Simulation summary

RbNiF4 in P-1 by PBE → volume 17.8 Å³/atom
ThMn₂SnC in Cmcm by r2SCAN → theoretical band gap 0.00 eV